Simulation summary

Calculations on Mg3Sc3Pd2Au in P-62m with r²SCAN yield a cell parameter a of 7.187 angstrom, a lattice constant c of 3.927 angstrom, a density of 5.839 g/cm3, a ⟨d_NN⟩ of 2.776 angstrom and a minimum distance between any two atoms of 2.694 angstrom.

With r²SCAN, we obtain for In substituting for Al (site 3 of 4) in Ga3Al4As2Sb5 in P1 (1 in 8) a cell parameter a of 4.283 angstrom, a b lattice parameter of 7.414 angstrom, a lattice constant c of 12.81 angstrom, an average distance from the dopant site to its 4 nearest neighbors of 2.743 angstrom and a lattice volume change on a per-atom basis of 1.281 %.

Calculations on a Hg substitutional on Sb in paraelectric SbSI (site fraction 1/8) with r2SCAN+D3(BJ) yield a cell parameter a of 8.680 angstrom, a b lattice parameter of 4.013 angstrom, a lattice constant c of 10.42 angstrom, an average distance from the dopant site to its 3 nearest neighbors of 2.722 angstrom and a lattice volume change on a per-atom basis of 0.153 %.

Calculations on a Si substitutional on Ga (3-fold site) in Ba4SrInGa5 in P-6m2 (site fraction 1/20) with r²SCAN yield a cell parameter a of 5.990 angstrom, a lattice constant c of 10.88 angstrom, an average distance from the dopant site to its 3 nearest neighbors of 2.609 angstrom and a lattice volume change on a per-atom basis of -0.544 %.

Calculations on In3Ga2As3Sb2 in F222 with r²SCAN yield a cell parameter a of 6.115 angstrom, a b lattice parameter of 6.115 angstrom, a lattice constant c of 30.71 angstrom, a density of 5.508 g/cm3, a ⟨d_NN⟩ of 2.615 angstrom and an average nearest-neighbor distance around As (CN = 4) of 2.613 angstrom.

With PBEsol, we obtain for Sr6Zn5Al in Cmmm a cell parameter a of 5.388 angstrom, a b lattice parameter of 16.17 angstrom and a lattice constant c of 7.794 angstrom.

Calculations on Y3Pd12In in P4/mmm with r²SCAN yield a cell parameter a of 4.081 angstrom and a lattice constant c of 16.22 angstrom.

With r²SCAN, we obtain for a Pt substitutional on Rh (site 2 of 3) in Sr2Rh4NiSb3 in C222 (site fraction 1/12) a cell parameter a of 6.267 angstrom, a b lattice parameter of 6.226 angstrom, a lattice constant c of 10.71 angstrom, an average distance from the dopant site to its 4 nearest neighbors of 2.679 angstrom and a lattice volume change on a per-atom basis of 0.504 %.

Calculations on Pd substituting for Au (site 4 of 4) in Ca3Au8Si3 in P-1 (1 in 16) with PBEsol yield a cell parameter a of 4.479 angstrom, a b lattice parameter of 8.234 angstrom, a lattice constant c of 8.434 angstrom, an average distance from the dopant site to its 11 nearest neighbors of 2.860 angstrom and a lattice volume change on a per-atom basis of -0.706 %.

Calculations on Si substituting for Al in Sr2PdZnAl6 in R-3 (1 in 24) with r²SCAN yield a cell parameter a of 6.591 angstrom, a lattice constant c of 17.38 angstrom, an average distance from the dopant site to its 7 nearest neighbors of 2.692 angstrom and a lattice volume change on a per-atom basis of -0.374 %.

Calculations on TlGeSbBr6 in P312 with PBEsol yield a cell parameter a of 7.136 angstrom and a lattice constant c of 7.132 angstrom.

Calculations on an Al substitutional on Ga in ZrAuGa2 in P4/mmm (site fraction 1/16) with r²SCAN yield a cell parameter a of 4.191 angstrom, a lattice constant c of 3.976 angstrom, an average distance from the dopant site to its 12 nearest neighbors of 2.897 angstrom and a lattice volume change on a per-atom basis of 0.001 %.